DFT results

HSE03 predicts that a neutral rhodium vacancy defect (v_Rh) in RuRhAl12 [#38] (56-atom supercell) has a density of states within about 0.4 eV of the Fermi level of 0.292 states/eV per atom.